Computed values

crystal  space group  case  theory  remark  result
CaZrO3  P4mm  -  HSE06@PBE  -  computed lowest direct bandgap 5.668 eV
CaCuO₂  P4/mmm, No. 123  -  PBE  -  formation energy -1.7 eV/atom
Mn₂FeO₃  P3̄m1, No. 164  -  r²SCAN  -  net magnetic moment μ 0.0 μ_B/atom
Sn₄CuAu₃  P3̄m1, No. 164  +1% biaxial strain in the (0001) plane  AM05  -  V/N 22 A^3/atom
ScAgO3  Pm-3m  on the lattice of LaAgO3  PBEsol  doubtful  D(E) averaged from about 0.2 eV below to about 0.2 eV above EF 0.258 states/eV per atom
Fe₂Co₃Pt₃  P4̄m2, No. 115  +4.5% shear strain between [001] and [100]  PBE  -  net magnetic moment μ 1.5 μ_B/atom
WPtP₂F₂  P3m1, No. 156  at 1.5 GPa  LDA  doubtful  D(E) averaged from about 0.2 eV below to about 0.2 eV above EF 0.319 states/eV per atom
Mg₃Zn₃Al₄N₈  C2, No. 5  -3% uniaxial strain along [010]  PBEsol  -  V/N 11 A^3/atom